DFT results

crystal, space group, method, result
rubidium zinc hydride Rb2ZnH4, Pnma, r²SCAN, elastic constant C44 12.1 GPa; elastic constant C55 12.2 GPa; elastic constant C66 12.0 GPa
V2O3F3, C2, r2SCAN+U, energy above the ground-state hull 55 meV per atom; crystal density 3.54 g/cm^3
Rh2SiSb, P21/m, r²SCAN, elastic constant C46 -8.4 GPa
Ti2S3, C2/m, r²SCAN, electron occupation of the 3d subshell per titanium atom 2.8; mean energy of the filled titanium 3d states measured from the Fermi level -3.26 eV; electron occupation of the 3p subshell per sulfur atom 4.6; mean energy of the filled sulfur 3p states measured from the Fermi level -4.32 eV